Cu (111), bare, full inhibitor layer of CF3C2H4SH (bound by CF3C2H4SH → C3H4SF3* + ½ H2), surface cell area 1.48 nm², 6.1 molecules nm⁻² by rev-vdW-DF2//r²SCAN+rVV10 (remark: r2SCAN+rVV10 missed its lab check on layers' densities and losses) => average ΔE of reaction per molecule -1.08 eV
amorphous HfO2 with 6.7 OH/nm², full inhibitor layer of 1-octanethiol (bound by OctSH + OH* → C8H17S* + H2O), surface cell area 1.19 nm², 4.2 molecules nm⁻² by rev-vdW-DF2//r²SCAN+rVV10 (remark: r2SCAN+rVV10 missed its lab check on layers' densities and losses; one patch of a glass that a learned potential made; the full layer is unfavourable at 200 °C and 100 Pa) => average ΔE of reaction per molecule -0.18 eV